crystal  case  theory  remark  result
(0001) surface of β-Si3N4 covered by 6.0 NH2 and 6.0 NH per nm²  reaction N-H* + B2H6 → N-B2H5* + H2 (first ligand exchange), surface cell area 1.50 nm²  ωB97M-V//r2SCAN+rVV10 with a CCSD(T) cluster correction  r2SCAN+rVV10 missed its lab check on barriers; a higher saddle may lie on the way; other bonds change too; the saddle covers only a later part of the step  reaction barrier referenced to the starting point of the path 1.78 eV; ΔE‡ measured from the infinitely separated reactants 1.04 eV; reverse barrier from the adsorbed products 1.76 eV
gas-phase dissociation B(vinyl) → B + C2H3  -  r2SCAN-D4//ωB97X-D3(BJ)  not checked against measurements  bond cleavage energy at 0 K 4.03 eV